{"compound": "trigonal Re₂Mo₂SSe₇", "space_group": "P3m1, no. 156", "system": "at a pressure of 2 GPa", "method": "r2SCAN+D3(BJ)", "atomic volume [Å^3/atom]": 19.1}
{"compound": "monoclinic TiMg₂SiO₆", "space_group": "Cm, no. 8", "method": "rigid-ion Morse (force field)", "G_Hill [GPa]": 63.33, "Hill-averaged Young's modulus [GPa]": 162.2, "Poisson's ratio νH in the Hill approximation": 0.280, "polycrystalline longitudinal elastic wave velocity vl [km s⁻¹]": 7.892, "polycrystalline transverse sound velocity [km s⁻¹]": 4.360, "θD^el [K]": 650.5}